Calculated properties

Calculations on β-Ga2O3 (C2/m) with Tl on 8.33% of the Ga sites (3.2×10²¹ cm⁻³) (periodic array of neutral dopants, site beside 6 O, at the undoped r2SCAN lattice, site symmetry m, no spin-orbit coupling) with HSE06 on r2SCAN geometries (remark: not checked against measurements) yield a mean energy of the Tl s level in the conduction band (above the valence band edge) of 5.61 eV, a bottom of the Tl s level in the conduction band (above the valence band edge) of 5.37 eV, a top of the Tl s level in the conduction band (above the valence band edge) of 5.79 eV, a filling of the Tl s level in the conduction band of 0.0 % and a share on Tl of the Tl s level in the conduction band of 39 %.